DFT results

formula; space group; case; theory; remark; result
YCuIn3; I4mm; -; PET-MAD-S 1.6 (machine-learned potential); -; cell volume per atom 22.6 Å^3/atom
Cd2HgBe2S5; R3m; -; MACE-MPA-0 (machine-learned potential); -; min. optical phonon freq. at Γ (imag. as negative) 23.51 cm-1
SrVAsO6; P312; -; PBEsol+DMFT; -; "largest long-lived d-shell local moment in the paramagnetic state 0.026 μ_B; max. instantaneous d moment 1.429 μ_B"
Ta2NbV3Mn6; Cmmm; -; r2SCAN; -; ΔEf -0.08 eV/atom
BaSrIr2Ge6; Amm2; -; SOGGA11; -; theoretical energy gap 0.00 eV
hexagonal Ni3N; -; -; HSE06; -; density of states within about 0.2 eV of the Fermi energy 0.333 states/eV per atom
Li2HfP2; P-3m1; -; r2SCAN; -; ΔEf -1.07 eV/atom
YGa3N4; I-42m; -; r2SCAN+D3(BJ); -; cell volume per atom 12.7 Å^3/atom
Ag2Pb2S3; C2/m; keeping the Na2Pb2S3 lattice; r2SCAN+rVV10; -; theoretical min. direct gap 1.296 eV
TaCuZn2; P4mm; -; PET-OMat-S (machine-learned potential); -; ΔEf -0.02 eV/atom
NaCl-type LaN; -; -; RPA@r2SCAN; -; energy relative to wurtzite -58.50 meV per atom
MgCdHg2Te4; P-42m; -; r2SCAN; -; effective mass of electrons 0.07 m0
KNa2VO4; I-42m; -; HSE06; -; min. optical phonon freq. at Γ (imag. as negative) 97.14 cm-1
Ta6SeS; Pm-3; -; HSE06; doubtful: the cell and its end members may not have kept one structure; mixing enthalpy with respect to Pm-3n Ta3Se and Pm-3n Ta3S 6.207 meV per atom
ZrAuIn2; P4/mmm; -; HSE06; -; "density of states within about 0.2 eV of the Fermi energy 0.322 states/eV per atom; average vF 7.169 10⁵ m/s; G_Hill 48.97 GPa; isotropic Young's modulus in the Voigt–Reuss–Hill (VRH) scheme 127.4 GPa; elastic stiffness c11 156.6 GPa; elastic stiffness c12 85.93 GPa"
Zr3NbAg2; P4/mmm; -; r2SCAN-L; -; density of states within about 0.2 eV of the Fermi energy 1.164 states/eV per atom
ScTaAl4; F-43m; -; PBEsol; -; "density of states within about 0.2 eV of the Fermi energy 0.278 states/eV per atom; G_Hill 98.22 GPa; isotropic Young's modulus in the Voigt–Reuss–Hill (VRH) scheme 233.0 GPa; elastic stiffness c11 265.2 GPa; elastic stiffness c12 53.02 GPa; elastic stiffness c44 93.30 GPa"
Al4BAs5; R3m; -; DD-PBE0; -; theoretical energy gap 0.98 eV
CdZnGe2Bi4; I-4; -1.5% (001) biaxial strain; r2SCAN; -; cell volume per atom 32.8 Å^3/atom
Y2ZrN3; P-3m1; at 4 GPa; r2SCAN+D3(BJ); -; density of states within about 0.2 eV of the Fermi energy 0.178 states/eV per atom
Zn2Hg2SSe3; P3m1; -; Stillinger-Weber (force field); -; cell volume per atom 24.6 Å^3/atom
Cs3KAg2P2; Pm; -; DSH+SOC; -; theoretical energy gap 2.04 eV
Ru5Ge; P-3m1; -; HSE06; doubtful: the cell is unstable against strain in DFT; "elastic stiffness c11 365.0 GPa; elastic stiffness c12 415.6 GPa; elastic stiffness c13 150.8 GPa; elastic stiffness c33 514.3 GPa; elastic stiffness c44 16.74 GPa"
Sr2CaSnTe2Se2; P2/m; +3.6% shear strain between [001] and [010]; HSE12; -; theoretical min. direct gap 2.504 eV